When the aqueous cleavage of the Si-N bond of SiF3-NHBH2 (a cluster model of SiBN) by water (3 further explicit waters, in pure water, associative path) is calculated with ωB97M-V/SMD//B3LYP-D4 (remark: this method missed its lab check; in ωB97M-V/SMD it lies below a neighboring minimum, so is no barrier from that side), the G_rel of the 3rd TS (Si-N bond-breaking step, T = 25 °C, zero at isolated reactants) is 12.7 kJ/mol.

We ran PBE0-D3(BJ)/SMD//B3LYP-D4 on OH⁻-mediated Si–N bond breaking in the Si(OH)3-NHSiH3 cluster model of silicon nitride in water (6 additional explicit water molecules, 1 M etchant, associative mechanism) (remark: this method missed its lab check; in ωB97M-V/SMD it lies below a neighboring minimum, so is no barrier from that side) and found that its G_rel of the 3rd TS (Si-N bond-breaking step, T = 25 °C, zero at isolated reactants) is 19.0 kJ/mol.

When aqueous Si-N bond cleavage of Si(NH2)2-NH in the Si(NH2)2NH(SiH2NH)3 ring (silicon nitride cluster model) by water (microsolvated by 3 additional waters, in pure water, associative channel) is calculated with LC-ωPBE-D3(BJ)/SMD//B3LYP-D4 (remark: this method missed its lab check; in ωB97M-V/SMD it lies below a neighboring minimum, so is no barrier from that side), the TS3 free energy referenced to the free reactants (H transfer, 25 °C) is 31.9 kJ/mol.

We ran PBE0-D3(BJ)/SMD//B3LYP-D4 on Si–O bond cleavage in Si(OSiH3)2(OH)-OH (SiO2 cluster model) by HF2⁻ and NH4⁺ in aqueous solution (with 3 extra water molecules treated explicitly, 1 mol L⁻¹ preassembled etchant, via an associative pathway) (remark: this method missed its lab check) and found that its G_rel of the 3rd TS (Si-O bond-breaking step, T = 25 °C, zero at isolated reactants) is 39.4 kJ/mol and its ΔG of the product complex vs. separated reactants (25 °C) is 10.1 kJ/mol.

We ran ωB97M-V/C-PCM//B3LYP-D4 on the aqueous cleavage of the Si-O bond of SiF3-OSi(OH)3 (a cluster model of SiO2) by acid hydrolysis with H3O⁺ (2 further explicit waters, etchant at 1 mol/L, associative path) (remark: this method missed its lab check; in ωB97M-V/SMD it lies below a neighboring minimum, so is no barrier from that side; probably too high, as the hydronium must stay beside the bond) and found that its TS3 free energy referenced to the free reactants (H transfer, 25 °C) is 60.7 kJ/mol and its G(TS4) − G(separated reactants) for H transfer at 25 °C is 63.7 kJ/mol.

We ran PBE0-D3(BJ)/SMD//B3LYP-D4 on W-O bond breaking by HF2⁻(aq) in WO3 modeled as a WO2(OH)-OWO2OH cluster (2 additional explicit water molecules, 1 M etchant, pathway in which the metal first binds the incoming group) (remark: this method missed its lab check; no saddle was found, so a constrained structure stands in for it; includes the metal's uptake of water; the metal may hold too few waters; forms with a further bridge, which can be much lower, were left out) and found that its G_rel of the 3rd TS (W-O bond-breaking step, T = 25 °C, zero at isolated reactants) is -39.3 kJ/mol.

We ran LC-ωPBE-D3(BJ)/SMD//B3LYP-D4 on the rupture of the Si–N linkage of Si(NHSiH3)(OH)2–NHSiH3 (a molecular model of silicon nitride) by HF and H3O⁺ acting together in water (with 3 extra water molecules treated explicitly, 1 mol L⁻¹ preassembled etchant, via an associative pathway) (remark: this method missed its lab check; no saddle was found, so a constrained structure stands in for it) and found that its G_rel of the 3rd TS (Si-N bond-breaking step, T = 25 °C, zero at isolated reactants) is -9.0 kJ/mol.

When hydrolytic cleavage of the B–N bond of the BN cluster B(OH)2-NHBH2 in aqueous solution (microsolvated by 3 additional waters, in pure water, associative channel) is calculated with LC-ωPBE-D3(BJ)/SMD//B3LYP-D4 (remark: this method missed its lab check; in ωB97M-V/SMD it lies below a neighboring minimum, so is no barrier from that side), the G_rel of the 3rd TS (B-N bond-breaking step, T = 25 °C, zero at isolated reactants) is 62.2 kJ/mol.

We ran LC-ωPBE-D3(BJ)/SMD//B3LYP-D4 on the silicon nitride wet-etch step in which aqueous HF with H3PO4 breaks the Si-N bond of the model cluster Si(NH2)F2-N(SiH3)2 (with 3 extra water molecules treated explicitly, 1 mol L⁻¹ preassembled etchant, via an associative pathway) (remark: this method missed its lab check; in ωB97M-V/SMD it lies below a neighboring minimum, so is no barrier from that side) and found that its Gibbs free energy of TS3 (2 H transfers) relative to the separated reactants at 25 °C is -52.8 kJ/mol.

We ran LC-ωPBE-D3(BJ)/SMD//B3LYP-D4 on H3PO4-induced splitting of Ga(OH)2(H2O)-AsH2 (GaAs model cluster) at its Ga–As bond under aqueous conditions (6 additional explicit water molecules, 1 M etchant, pathway in which the metal first binds the incoming group) (remark: this method missed its lab check; in ωB97M-V/SMD it lies below a neighboring minimum, so is no barrier from that side; the vibrations don't confirm a saddle; includes the metal's uptake of water; the metal may hold too few waters) and found that its G_rel of the 3rd TS (Ga-As bond-breaking step, T = 25 °C, zero at isolated reactants) is -9.0 kJ/mol.

We ran PBE0-D3(BJ)/SMD//B3LYP-D4 on HF-induced splitting of SiH2(GeH3)-GeH3 (SiGe model cluster) at its Si–Ge bond under aqueous conditions (6 additional explicit water molecules, 1 M etchant, associative mechanism) (remark: this method missed its lab check; in ωB97M-V/SMD it lies below a neighboring minimum, so is no barrier from that side) and found that its TS3 free energy referenced to the free reactants (H transfer, 25 °C) is 93.9 kJ/mol.

When the breaking of the silicon-silicon bond in Si(OH)3-SiF3 (a molecular model of silicon) by the OH⁻ ion in water (3 additional explicit water molecules, 1 M etchant, associative mechanism) is calculated with PBE0-D3(BJ)/SMD//B3LYP-D4 (remark: this method missed its lab check; in ωB97M-V/SMD it lies below a neighboring minimum, so is no barrier from that side), the Gibbs free energy of TS3 (2 H transfers) relative to the separated reactants at 25 °C is -9.9 kJ/mol.